| Formula | Space group | Case | Theory | avg. NN distance at the Nb site (5 neighbors) [Å] |
|---|---|---|---|---|
| Pb₂SbNbO₆ | Pmm2 | fixed Pb₂SbVO₆ cell | GGA-PBEsol | 1.936 |
| HfNbO₄ | Pc | - | GGA-PBE | 2.086 |
| Y₂HfNbO₇ | Cm | - | GGA-PBE | 2.013 |